DFT results

We ran rev-vdW-DF2//r2SCAN+rVV10 on hydroxylated monoclinic HfO2(001), with 7.6 bridging OH per nm², after replacing 0.9 OH per nm² by F (1.05 nm² surface cell) and found that its ΔV_vac relative to the unmodified surface, referenced to the bulk-like potential in the slab interior is 0.15 eV.